DFT results

compound & space group & system & method & remark & result & experiment \\
\hline
Mg3Rh4Al & P4/mmm & - & r2SCAN & - & volume 14.3 Å³/atom & - \\
CaBiO$_3$ & P2$_1$/c, No. 14 & - & HSE06 & - & calculated least direct gap 2.47 eV; density 6.90 g/cm³; energy above competing phases 30 meV/atom & - \\
CuGeAsSe & R3m, No. 160 & - & HSE06+D3 & - & calculated band gap 0.00 eV & - \\
stannite SnHgCu2Te4 & - & - & HSE06 & - & calculated least direct gap 0.39 eV & - \\
LuTa$_3$O$_9$ & P2$_1$/m, No. 11 & Cu$_{i}$ center & the study of a defect (r²SCAN, against HSE06's band edges, with one trapped carrier's self-interaction removed) & - & defect's formation energy in mid-gap, under the growth that favours it 0.14 eV; interstitial's formation energy in mid-gap, from its element 0.14 eV & - \\
Ba$_4$CaCu$_2$O$_6$(CO$_3$) & Amm2, No. 38 & (011) face & r²SCAN+U+rVV10 & may be polar & surface energy 1.02 J/m2 & - \\
Cr47C48As & P-62m & - & r2SCAN & - & magnetic moment 0.00 μB/atom & - \\
TaPt$_3$ & Pmmn, No. 59 & - & r²SCAN+rVV10 & - & magnetic moment 0.00 μB/atom & - \\
Hf$_2$TiC$_3$ & P$\bar{3}$m1, No. 164 & (10$\bar{1}$2) face & r2SCAN & - & adsorption energy of CO by r2SCAN -1.739 eV & - \\
LuCuS$_2$ & P3m1, No. 156 & (0001) face & r2SCAN & may be polar & surface energy 0.54 J/m2 & - \\
In$_4$PbBi$_3$ & I4/mcm, No. 140 & - & r²SCAN+rVV10 & - & formation energy 0.02 eV/atom & - \\
LaIrSi & P2$_1$3, No. 198 & - & r2SCAN & - & magnetic moment 0.00 μB/atom & - \\
CaCoGeH & P4/nmm, No. 129 & - & r2SCAN & - & formation energy -0.48 eV/atom & - \\
Mg$_2$HgTe$_3$ & Cc, No. 9 & - & HSE06 & - & volume 34.3 Å³/atom & - \\
Ag$_{16}$Ga$_8$B$_8$OS$_{31}$ & P1, No. 1 & - & r²SCANh & - & calculated band gap with spin-orbit coupling 2.62 eV; density 4.74 g/cm³; energy above competing phases 49 meV/atom & - \\
Ta$_5$As$_4$ & I4/m, No. 87 & - & r²SCAN+rVV10 & - & density 12.13 g/cm³; energy above competing phases 0 meV/atom; cohesive energy 6.60 eV/atom; states at Fermi level 0.29 per eV per atom & - \\
arsenopyrite-type RuSbTe & P21/c & - & HSE06 & - & calculated band gap 1.09 eV & band gap = 0.5 eV \\
Zn2GeO4 & P4122 & - & TASK & - & calculated excess of the least direct gap over the band gap in TASK 0.00 eV & - \\
ordered Cd$_{0.75}$Zn$_{0.25}$Se$_{0.0625}$S$_{0.9375}$ & R3m, No. 160 & - & r²SCANh & - & magnetic moment 0.00 μB/atom & - \\
SrMg8Hg7Zn16S32 & P-42m & (101) surface & r2SCAN & - & surface energy 0.47 J/m2 & - \\
PbTe$_2$ & I4/mcm, No. 140 & - & HSE06 & - & calculated band gap 0.00 eV & - \\
tetragonal Fe3B & I-4 & (112) surface & r2SCAN & - & surface energy 2.57 J/m2 & - \\
Ti$_3$NiZn$_2$ & P$\bar{3}$m1, No. 164 & (01$\bar{1}$1) face & r²SCAN+rVV10 & - & surface energy 2.21 J/m2 & - \\
Lu2Se2S & R-3m & - & rev-vdW-DF2 & - & calculated band gap 1.42 eV & - \\